First-principles data

formula & space group & theory & room-temperature resistivity [μΩ cm] \\
\hline
orthorhombic Zr3In & Pmmm, #47 & DFT-PBEsol & 51.0 \\